DFT results

Hf0.5Zr0.5O2 (polar orthorhombic, Pca2_1) co-doped with Gd on 6.25% and Ge on 3.12% of cation sites, with charge-compensating vacancies on 1.56% of the O sublattice, stress-free, one quasi-random Zr15Hf14Gd2GeO63 cell, uniform polarization reversal with oxygen crossing the cation planes, through Pbcm by r²SCAN+rVV10 (remark: not checked against measurements) => ΔEsw (switching barrier) 138.3 meV per formula unit, energy of the polarization-reversed state with respect to the starting state, for a fixed dopant arrangement 10.6 meV per formula unit, ½ΔP on switching, c-axis component 69.5 μC/cm2
polar orthorhombic (Pca21) ZrO2 with Ti on 18.8% of the cation sites, stress-free, one quasi-random Zr26Ti6O64 cell, uniform polarization reversal through the tetragonal structure by LDA (remark: not checked against measurements) => ΔEsw (switching barrier) 35.0 meV per formula unit, energy of the polarization-reversed state with respect to the starting state, for a fixed dopant arrangement -1.3 meV per formula unit, ½ΔP on switching, c-axis component 57.7 μC/cm2
polar orthorhombic (Pca21) Hf0.5Zr0.5O2 with Ce on 6.25% of the cation sites, (111) film at -2% biaxial strain, one quasi-random Hf15Zr15Ce2O64 cell, uniform polarization reversal through the tetragonal structure by r²SCAN+rVV10 (remark: not checked against measurements) => ΔEsw (switching barrier) 51.1 meV per formula unit, energy of the polarization-reversed state with respect to the starting state, for a fixed dopant arrangement 9.0 meV per formula unit, ½ΔP on switching, c-axis component 55.6 μC/cm2, projection of the spontaneous electric polarisation onto the film normal 33.2 μC/cm2
polar orthorhombic (Pca21) ZrO2 with Y on 6.25% of the cation sites and Nb on 6.25% of the cation sites, (001) film at 0% biaxial strain, one quasi-random Zr28Y2Nb2O64 cell, uniform polarization reversal through the tetragonal structure by LDA (remark: not checked against measurements) => ΔEsw (switching barrier) 31.0 meV per formula unit, energy of the polarization-reversed state with respect to the starting state, for a fixed dopant arrangement -3.2 meV per formula unit, ½ΔP on switching, c-axis component 56.0 μC/cm2
polar orthorhombic (Pca21) HfO2 with Ce on 18.8% of the cation sites, stress-free, one quasi-random Hf26Ce6O64 cell, lowest unconstrained path found for polarization reversal in 32 formula units by r²SCAN+rVV10 (remark: not checked against measurements; the saddle is unconfirmed) => ΔEsw (switching barrier) 25.7 meV per formula unit
polar orthorhombic (Pca21) HfO2 with Ga on 12.5% of the cation sites and Ta on 12.5% of the cation sites, stress-free, one quasi-random Hf24Ga4Ta4O64 cell, uniform polarization reversal with the polar and spacer layers swapping roles by PBEsol (remark: not checked against measurements) => ΔEsw (switching barrier) 33.3 meV per formula unit, energy of the polarization-reversed state with respect to the starting state, for a fixed dopant arrangement 12.5 meV per formula unit, ½ΔP on switching, c-axis component 45.2 μC/cm2
wurtzite Al0.83Sc0.17N with Y on 2.08% of the cation sites, stress-free, one quasi-random Al39Sc8YN48 cell, uniform polarization reversal through the layered hexagonal structure by r²SCAN+rVV10 (remark: not checked against measurements) => ΔEsw (switching barrier) 151.8 meV per formula unit, energy of the polarization-reversed state with respect to the starting state, for a fixed dopant arrangement 1.5 meV per formula unit
boron-doped wurtzite Al0.67Sc0.33N (8.33% of cation sites), stress-free, one quasi-random Al28Sc16B4N48 cell, uniform polarization reversal through the layered hexagonal structure by r2SCAN (remark: not checked against measurements) => ΔEsw (switching barrier) 130.8 meV per formula unit, energy of the polarization-reversed state with respect to the starting state, for a fixed dopant arrangement 22.6 meV per formula unit
(Ca, Si)-codoped w-AlN with Ca on 8.33% and Si on 8.33% of cation sites, (0001) film at +3% biaxial strain, one quasi-random Al40Ca4Si4N48 cell, lowest unconstrained path found for polarization reversal in 48 formula units by HSE06 on r²SCAN+rVV10 geometries (remark: not checked against measurements) => ΔEsw (switching barrier) 66.7 meV per formula unit
polar orthorhombic HfO2 (space group 29) with cation-site Al at 6.25% and compensating O vacancies on 1.56% of the O sublattice, stress-free, one quasi-random Hf30Al2O63 cell, uniform polarization reversal through the tetragonal structure by HSE06 on r²SCAN+rVV10 geometries (remark: not checked against measurements; the tetragonal structure is distorted) => ΔEsw (switching barrier) 54.4 meV per formula unit
boron-doped wurtzite Al0.67Sc0.33N (2.08% of cation sites), stress-free, one quasi-random Al31Sc16BN48 cell, uniform polarization reversal through the layered hexagonal structure by PBEsol (remark: not checked against measurements) => ΔEsw (switching barrier) 65.5 meV per formula unit, energy of the polarization-reversed state with respect to the starting state, for a fixed dopant arrangement 3.0 meV per formula unit
gallium-doped wurtzite Al0.67Sc0.33N (16.7% of cation sites), (0001) film at -3% biaxial strain, one quasi-random Al24Sc16Ga8N48 cell, lowest unconstrained path found for polarization reversal in 48 formula units by LDA (remark: not checked against measurements) => ΔEsw (switching barrier) 81.5 meV per formula unit
polar orthorhombic (Pca21) Hf0.5Zr0.5O2 with La on 6.25% of the cation sites, Ga on 6.25% of the cation sites and compensating vacancies on 3.12% of the O sites, stress-free, one quasi-random Hf14Zr14La2Ga2O62 cell, lowest unconstrained path found for polarization reversal in 32 formula units by LDA (remark: not checked against measurements; the path passes a structure below both polar states) => ΔEsw (switching barrier) 13.6 meV per formula unit
wurtzite ZnO with Na on 4.17% of the cation sites and Sc on 4.17% of the cation sites, stress-free, one quasi-random Zn44Na2Sc2O48 cell, uniform polarization reversal through the layered hexagonal structure by HSE06 on r²SCAN+rVV10 geometries (remark: not checked against measurements) => ΔEsw (switching barrier) 102.6 meV per formula unit
polar orthorhombic (Pca21) Hf0.5Zr0.5O2 with Ti on 6.25% of the cation sites, (001) film at 0% biaxial strain, one quasi-random Hf15Zr15Ti2O64 cell, uniform polarization reversal through the tetragonal structure by r²SCAN+rVV10 (remark: not checked against measurements) => ΔEsw (switching barrier) 60.7 meV per formula unit, energy of the polarization-reversed state with respect to the starting state, for a fixed dopant arrangement 2.4 meV per formula unit, ½ΔP on switching, c-axis component 53.5 μC/cm2
o-HfO2 (Pca2₁, polar), (111) film at -2% biaxial strain, uniform polarization reversal with oxygen crossing the cation planes, through Pbcm by r²SCAN+rVV10 (remark: not checked against measurements) => ΔEsw (switching barrier) 151.6 meV per formula unit, ½ΔP on switching, c-axis component 66.3 μC/cm2, projection of the spontaneous electric polarisation onto the film normal 39.6 μC/cm2